First-principles data

| Crystal | System | Method | Remark | Length of the breaking Rh-P bond in the transition state [Å] | net QTAIM charge on the adsorbate in the transition state [e] | Zero-point energy correction to the forward activation energy [eV] |
|---|---|---|---|---|---|---|
| formation of RhCl(PF₃)* and PF₃* from RhCl(PF₃)₂* on rhodium (211) precovered with NH at an areal density of 7.9 × 10¹⁴ cm⁻² | surface cell area 1.78 nm² | rev-vdW-DF2 | the saddle has no imaginary mode on a rigid slab | 2.57 | -0.66 | -0.01 |